[hybrid DFT (HSE06)] hydrogen interstitial (H_i) in a-In-Ga-Zn-O with In:Ga:Zn = 1:2:1, N = 171 atoms, sample 7 (remark: a learned potential made the glass; the activation energy is too high, to judge by measurements): long-range migration barrier from the deepest site (charge +1) = 1.29 eV
[binary-encounter-Bethe (BEB) theory on Hartree-Fock orbitals with an ωB97M-V threshold] gaseous TaF4(OH), name: tetrafluoro(hydroxo)tantalum (remark: not checked against measurements; Hartree-Fock's electronic state may differ from DFT's): peak total electron-impact ionization cross section = 8.43 Å², electron energy at the peak of the ionization cross section = 120 eV
[HSE06 ΔSCF on r2SCAN+rVV10 geometries] amorphous SiO2 surface at a coverage of 4.1 OH per nm², O atom (in a molecule with no bond to the surface; bonded to H and C; donating an H bond to O) of intact adsorbed CF3COOH, 0.69 nm⁻² coverage (remark: its lab check passed, but had no case like this; one small patch, and a learned potential made the glass; the surface is metastable, as it has a lower form): core-level O 1s binding energy (from the vacuum level of the adsorbate-free surface, calibrated to one measured line) = 540.13 eV, core-level O 1s binding-energy shift (relative to the substrate's own line) = 1.96 eV
[r2SCAN on HSE06 geometries] orthorhombic Si2N2O (disilicon dinitride oxide) (space group Cmc2_1), H_i–N_O pair, charge -1, spin 1/2, about Cs symmetry, nucleus: Si with 4 N at 1.70 to 1.82 Å, with the most spin, mean of 2 alike (remark: this charge is never the stable one): net spin on the atom (in its Voronoi cell) = 0.223 electrons
[ωB97M(2)//PBE0-D3(BJ)] the gas-phase reaction CF3CHCHC(CF3)O → CF2CCHC(CF3)O + HF (remark: the same calculation in ωB97M-V missed its lab check on main-group barriers): activation enthalpy at 298 K (one step) = 317.9 kJ/mol
[hybrid DFT (HSE06)] monoclinic InGaZnO4 (IGZO) (space group P2/m), point defect Li_Zn, cation-ordered cell, minimum-energy defect configuration for every charge state (remark: the supercell may bias an open shell's anisotropy; not checked against measurements): lowest principal value of the elastic dipole (positive if it expands the crystal) (charge 0) = -2.1 eV, middle principal value of the elastic dipole (positive if it expands the crystal) (charge 0) = -0.7 eV, highest principal value of the elastic dipole (positive if it expands the crystal) (charge 0) = 0.9 eV
[DFT (r2SCAN)] wurtzite BeO (space group P63mc), F on O's site (remark: this charge state isn't settled; may be far off, from a poor partition): Bader charge of the F atom (defect charge -3) = -1.02 e
[hybrid DFT (HSE06)] rock-salt magnesia, point defect P_O, global-minimum configuration found for each charge state (remark: the supercell may bias an open shell's anisotropy; not checked against measurements): lowest principal value of the elastic dipole (positive if it expands the crystal) (charge 0) = 16.1 eV, middle principal value of the elastic dipole (positive if it expands the crystal) (charge 0) = 24.2 eV, highest principal value of the elastic dipole (positive if it expands the crystal) (charge 0) = 24.2 eV